r²SCAN+rVV10 predicts that a slab model of the monoclinic HfO<sub>2</sub> (-111) surface (P21/c, free-standing, 5 cation layers) (H<sub>2</sub>O coverage of 3 per 44 Å² on each side) (remark: not checked against measurements) has a change from the bulk in the spacing between cation layers 1 and 2 (counted from the surface, mean of both faces) of -0.1 % and a change from the bulk in the spacing between cation layers 2 and 3 (counted from the surface, mean of both faces) of 0.2 %.

r²SCAN+rVV10 predicts that a freestanding (110)-oriented ZrO<sub>2</sub> thin film 8 cation layers thick, cut from the ferroelectric orthorhombic Pca2_1 phase (polar axis ∥ c, surface O-to-F exchange (2 F per O) at a coverage of 1 exchanged O per 37 Å² on each face) (remark: not checked against measurements) has a change from the bulk in the spacing between cation layers 1 and 2 (counted from the surface, mean of both faces) of -6.5 %, a change from the bulk in the spacing between cation layers 2 and 3 (counted from the surface, mean of both faces) of 2.9 %, a change from the bulk in the spacing between cation layers 3 and 4 (counted from the surface, mean of both faces) of -1.1 % and a change from the bulk in the spacing between cation layers 4 and 5 (counted from the surface, mean of both faces) of 0.8 %.

r²SCAN+rVV10 gives a slab model of the monoclinic Hf<sub>0.5</sub>Zr<sub>0.5</sub>O<sub>2</sub> (001) surface (P21/c, free-standing, 4 cation layers) (alternating Hf and Zr planes, 2 O per surface per 27 Å² cell replaced by 2 F each) (remark: not checked against measurements) a change from the bulk in the spacing between cation layers 1 and 2 (counted from the face with the higher vacuum level) of 1.5 %, a change from the bulk in the spacing between cation layers 2 and 3 (counted from the face with the higher vacuum level) of 0.1 % and a change from the bulk in the spacing between cation layers 3 and 4 (counted from the face with the higher vacuum level) of 1.6 %.